## CaMgF₄ [P4/mmm, no. 123]
AM05 results
remark: doubtful: the cell and its end members may not have kept one structure
CaF₂–MgF₂ mixing energy (Fm3̄m endmembers as reference): 42.24 meV/atom

## Ca₃MgF₈ [Pm3̄m, no. 221]
r2SCAN results
remark: doubtful: it includes the strain energy of another functional's geometry
CaF₂–MgF₂ mixing energy (Fm3̄m endmembers as reference): 33.07 meV/atom